- Ga vacancy near the interface of Al2O3 on GaN(0001), d = 4.2 Å from interface 2 into GaN, (000-1) N-face of GaN abutting Al2O3, NN: 4 N: DFT-r2SCAN (remark: one site in one model; the same calculation in HSE06 missed its lab check) (0/-1) charge transition level above the VBM of GaN 0.97 eV, (-1/-2) charge transition level above the VBM of GaN 1.33 eV, (-2/-3) charge transition level above the VBM of GaN 1.73 eV
- a-InGaZnO4:H_i, Fermi energy at E_C, chemical potential set by ½H2: DFT-r2SCAN (remark: a learned potential made the glass; not checked against measurements) standard deviation over samples of the lowest formation energy among all sites, charge +1 0.08 eV, std. dev. over samples of E_form at the lowest-energy site (charge -1, hydride sites only at charge -1) 0.13 eV
- amorphous In-Ga oxide (In:Ga = 1:2), O atom (bonded to 1 In and 2 Ga; 1.74 Å from the defect) at interstitial H (charge -1; as a hydroxyl; nearest metals Ga at 2.3 Å, Ga at 2.6 Å, Ga at 2.7 Å, In at 2.8 Å and Ga at 3.1 Å): LAK on r²SCAN geometries (remark: such values missed their lab check; a learned potential made the glass; metals trap two of the electrons, and in HSE06 such forms are almost never as stable as charge +1; includes a lasting rearrangement of the glass) ¹⁷O quadrupole coupling C_Q (eQV_zz/h) 4.10 MHz
- amorphous HfO2 with 6.7 OH/nm², reaction [C2H5O]* + Hf(OtBu)4 → OtBu* + [C2H5O]Hf(OtBu)3 (Hf(OtBu)4 = tetrakis(tert-butoxo)hafnium) at a full inhibitor layer of ethanol (bound by EtOH + OH* → C2H5O* + H2O; 5.9 per nm²), supercell area of 1.19 nm²: ωB97M-V//r²SCAN+rVV10 (remark: not checked against measurements; in the adsorbed product the ligand only bridges to the surface; one patch of a glass that a learned potential made) reaction energy to the adsorbed products, relative to the separated reactants 1.29 eV
- an As dangling bond (backed by one Al, one Ga and one In) with added H near the interface of Al2O3 on As-terminated In0.5Ga0.5As(001), 0.8 Å into the In0.5Ga0.5As from interface 2, the lower As-terminated (001) face of In0.5Ga0.5As against Al2O3: DFT-r2SCAN (remark: one site in one model; the carrier is trapped on other atoms nearby; a lower structure may be missing; not checked against measurements) energy gain on capture of a free H atom (positive if bound) without change of the charge state 0 2.71 eV
- Ni in Fm-3m, solute Au on the (111) surface, unreconstructed, with the B step (close-packed, with a triangular microfacet), on the vicinal (332) surface with terraces 11.3 Å wide, one Au per 7.3 Å of step: DFT-PBEsol (remark: not checked against measurements) step binding energy (most stable step site vs. most stable terrace site, positive if the step is favored) 0.21 eV, change in step line energy upon Au segregation from the terrace to the step edge -29 meV/Å, log₁₀ of the step/terrace Boltzmann population ratio per site at 25 °C (lowest-energy site of each, dilute limit) 3.5, log₁₀ of the step/terrace Boltzmann population ratio per site at 200 °C (lowest-energy site of each, dilute limit) 2.2, log₁₀ of the step/terrace Boltzmann population ratio per site at 400 °C (lowest-energy site of each, dilute limit) 1.6
- an isolated pair of neutral Rh and Pt atoms, lowest electronic state found, head-on collision, by centre-of-mass energy: scalar-relativistic PBE0 (remark: not checked against measurements) internuclear separation at closest approach for E = 300 eV 0.966 Å, internuclear separation at closest approach for E = 1000 eV 0.736 Å, internuclear separation at closest approach for E = 3000 eV 0.541 Å
- gas-phase dissociative ionization e⁻ + RuCpMe(CO)2 → RuCp(CO)2 + CH3⁺ + 2 e⁻: PBE0-D3(BJ)//ωB97X-D3(BJ) (remark: not checked against measurements) 0 K thermochemical threshold energy 12.26 eV
- amorphous indium-zinc oxide (1:5 In:Zn), O atom (bonded to 1 In and 3 Zn at 1.96 to 2.23 Å) (the lower in coupling of 2 such), non-defective cell, melt-quench realization 2: DFT-r2SCAN (remark: such values missed their lab check; a learned potential made the glass) ¹⁷O quadrupole coupling C_Q (eQV_zz/h) -3.00 MHz, quadrupolar asymmetry 0.68
- amorphous HfO2 on an amorphous SiO2 substrate, O atom (bonded to 1 Si at 1.63 Å and 2 Hf at 2.08 to 2.22 Å; 4.7 Å from the defect's centre; 1.0 Å into the amorphous HfO2 from the interface) at an O vacancy (charge -2; 3.1 Å into the amorphous SiO2 from the interface) in a stack: PBEsol ΔSCF on HSE06 geometries (remark: atoms' shifts narrowly missed their lab check; one small model of the interface) O 1s chemical shift from the average binding energy in the bulk-like region of the amorphous HfO2 in the absence of the defect 0.26 eV, initial-state part of ΔE_B(O 1s) w.r.t. the mean E_B of interior sites in amorphous HfO2 with the defect absent -0.26 eV, total minus initial-state O 1s BE shift, both measured from the mean line inside the amorphous HfO2 with the defect absent 0.52 eV
- dissociation of adsorbed CHC into adsorbed C2 and H on the Al/Co-terminated CoAl(110) surface: harmonic transition-state theory on optB88-vdW//rev-vdW-DF2 (remark: the same calculation in rev-vdW-DF2 missed its lab check on barriers) lg(k_fwd/s⁻¹) at 200 °C 0.3, lg(k_fwd/s⁻¹) at 300 °C 2.6, lg(k_fwd/s⁻¹) at 400 °C 4.2
- α-alumina in R-3c, F at an interstitial site (F_i), charge -1, defect conc. 1E20 cm-3, w/o free-carrier scattering: PBEsol (partly with r²SCAN force constants) + T-matrix and Boltzmann transport (remark: the same calculation in r2SCAN missed its lab check on dopants that give free carriers; the defect's scattering is probably a little low) average phonon-defect scattering rate at 2 THz 0.59 ns⁻¹, average phonon-defect scattering rate at 3 THz 3.2 ns⁻¹, average phonon-defect scattering rate at 4 THz 15 ns⁻¹, average phonon-defect scattering rate at 6 THz 93 ns⁻¹, average phonon-defect scattering rate at 8 THz 110 ns⁻¹, average phonon-defect scattering rate at 12 THz 150 ns⁻¹
- aqueous conversion of [Pb(HO2)(OH)(H2O)2] (distorted seesaw, singlet, ligand bound by 1 O, protonated at O) to [Pb(HO2)(OH)(H2O)] (trigonal pyramidal, singlet, ligand bound by 1 O, protonated at O), balanced by liquid water; ligand, in any protonation state: peroxide: PBE0-D3(BJ)/SMD//B3LYP-D4 with no outer waters (remark: not checked against measurements) standard Gibbs free energy change at 25 °C -11.3 kJ/mol
- amorphous Si3N4 with 4.3 NH2 and 4.3 NH per nm², carrying the product of N-H* + Mo(NMe2)4 → N-Mo(NMe2)3* + HNMe2, reaction Mo(NMe2)3* + H2 → MoH(NMe2)2* + HNMe2, surface cell area 1.16 nm², p = 10 Pa: transition-state theory on optB88-vdW//r²SCAN+rVV10 (remark: not checked against measurements; a structure isn't fully relaxed; its edge-sharing tetrahedra may be unusually reactive; one patch of a glass that a learned potential made; the reference surface relaxed to a lower form; the slab has a lower form) log10 of the net rate per site in s⁻¹ at 150 °C, ignoring competing reactions -10.2, log10 of the net rate per site in s⁻¹ at 250 °C, ignoring competing reactions -7.8, log10 of the net rate per site in s⁻¹ at 350 °C, ignoring competing reactions -6.2, log10 of the net rate per site in s⁻¹ at 450 °C, ignoring competing reactions -5.0
- Sc in place of one Ru atom 2.1 Å below the Ru(0001) surface: BEEF-vdW on rescaled rev-vdW-DF2 geometries (remark: the same calculation in rev-vdW-DF2 missed its lab check on pure metals) substitution energy E_sub (Sc on the Ru site, elemental solid reference states) -0.70 eV, E_seg (vs. equivalent site 4.2 Å deep, negative when this site is preferred) -0.42 eV
- clean Si(001)-2×1, with its top layer of Ge, reaction As4(g) → As4* (adsorption of a growth species), 2.36 nm² cell: r²SCAN+rVV10 (remark: not checked against measurements) ΔE_ads (negative when energetically favorable) -1.36 eV